compound  symmetry  case  functional  remark  result
cubic CoSnF6  Fm-3m, No. 225  -  PBEsol  -  spin polarization near E_F -100 %; maximum site-projected spin moment 2.525 μ_B
tetragonal Cu2Co2N  P4/mmm, No. 123  -  PBE  -  spin polarization near E_F -84.41 %; maximum site-projected spin moment 1.605 μ_B
tetragonal MgNd2Cu2  P4/mbm, No. 127  -0.8% (001) biaxial strain  PBEsol  -  spin polarization near E_F 82.64 %; maximum site-projected spin moment 3.163 μ_B; average in-plane normal stress (+ tensile, − compressive) -0.349 GPa
tetragonal CaRuO2Se  P4/mmm, No. 123  pressurized to 15 GPa  r²SCAN  doubtful  spin polarization near E_F 29.23 %; maximum site-projected spin moment 0.577 μ_B
antiperovskite Fe3GaN  -  ferromagnetic order  r²SCAN  -  spin polarization near E_F -57.44 %; maximum site-projected spin moment 2.191 μ_B
tetragonal La2MnAlO6  P4/mmm, No. 123  -  SCAN  doubtful  spin polarization near E_F 65.23 %
Ni6InSn  P4/mmm  -  LDA (VWN)  -  spin polarization near E_F -15.76 %; maximum site-projected spin moment 0.074 μ_B
orthorhombic NaNiO2  Cmcm, No. 63  ferromagnetic order  PBEsol  doubtful  spin polarization near E_F 72.92 %
hexagonal AlVO2Se2  P-6m2, No. 187  -  PBE+D3(BJ)  -  spin polarization near E_F -32.46 %; maximum site-projected spin moment 0.389 μ_B
Co8Si3Ge  Pm  -2% uniaxial strain along [010]  PBEsol  -  spin polarization near E_F -5.29 %; maximum site-projected spin moment 0.291 μ_B; elastic strain energy 4.030 meV/atom; uniaxial stress (+ tensile, − compressive) -5.939 GPa
tetragonal Ca2TiVO6  P4/mmm, No. 123  pressurized to 3 GPa  PBEsol  -  spin polarization near E_F 35.52 %
tetragonal CoAgCu6  P4/mmm, No. 123  (001) biaxial strain, ε_∥ = -3%, ε_⊥ = 0  PBE  -  spin polarization near E_F -58.42 %; maximum site-projected spin moment 1.300 μ_B; elastic strain energy 28.65 meV/atom
SrInVO4  I4mm  at 7.5 GPa  WC  -  spin polarization near E_F 26.70 %; maximum site-projected spin moment 0.890 μ_B
rock-salt CrN  Fm-3m  -  PBEsol  not the ground state; doubtful  spin polarization near E_F 56.17 %
bcc Fe  Im-3m, No. 229  (111) biaxial strain, ε_∥ = +4.5%, ε_⊥ = 0  PBEsol  doubtful  spin polarization near E_F 33.99 %; elastic strain energy 58.26 meV/atom
BaCaVO4  I4mm  -  PBE  -  spin polarization near E_F 85.43 %; maximum site-projected spin moment 0.899 μ_B
trigonal ReWS3Se  P3m1, No. 156  -  PBE+D3(BJ)  doubtful  spin polarization near E_F -13.86 %
cubic Ba2NiMoSe6  Fm-3m, No. 225  pressurized to 3 GPa  PBE  doubtful  spin polarization near E_F 19.82 %; maximum site-projected spin moment 0.995 μ_B
cubic YTi4Cu3O12  Im-3, No. 204  -0.8% uniaxial deformation along [111]  PBE  doubtful: the average over energy may be far from the value at the Fermi level itself, and can even change the other way  spin polarization near E_F -73.90 %
CoI2  -  sheet, cell parameters taken from FeI2  PBEsol  -  spin polarization near E_F 94.32 %; maximum site-projected spin moment 0.881 μ_B
MoTaS3Se  P-6m2  on the lattice of MoReS3Se  SCAN  doubtful  spin polarization near E_F -9.99 %
cubic ZnCo2Ge  Fm-3m, No. 225  -  SCAN  doubtful  spin polarization near E_F 19.10 %
hexagonal WV2ReS8  P-6m2, No. 187  -  PBE+D3(BJ)  -  spin polarization near E_F -6.61 %
YTiO3  R-3c  on the lattice of YAlO3  PBE  doubtful  spin polarization near E_F 51.61 %
antiperovskite Fe3NiN  -  pressurized to 6 GPa  RPBE  -  spin polarization near E_F -29.71 %; maximum site-projected spin moment 2.052 μ_B
cubic SrVO3  Pm-3m  -1.5% biaxial strain in the (110) plane, other dimensions held  PBE  doubtful  spin polarization near E_F 13.85 %; maximum site-projected spin moment 0.298 μ_B; elastic strain energy 7.632 meV/atom
tetragonal PbRu2SnO6  P4/mmm, No. 123  -  PBEsol  -  spin polarization near E_F -4.37 %
tetragonal La2TiGaO6  P4/mmm, No. 123  -  PBEsol+U  doubtful  spin polarization near E_F 67.09 %
VSnSe4  -  sheet, uniaxially strained in-plane by -1%, normal to a shortest lattice vector  PBEsol  doubtful  spin polarization near E_F 52.75 %; maximum site-projected spin moment 0.860 μ_B
cubic V3CdN  Pm-3m, No. 221  -  PBE  -  spin polarization near E_F 6.82 %; maximum site-projected spin moment 0.389 μ_B; direction-averaged ω_p 3.157 eV; directionally averaged resistivity–mean free path product 10.42 10⁻¹⁶ Ω m²
rhombohedral InFeCrO4  R3m, No. 160  -  PBE  -  spin polarization near E_F -54.58 %; maximum site-projected spin moment 3.712 μ_B
orthorhombic HfVO4  Pmn21, No. 31  -  PBE  doubtful: differences from other cells or methods may come from unequal k-meshes, smearings or other settings  spin polarization near E_F 97.84 %; maximum site-projected spin moment 0.764 μ_B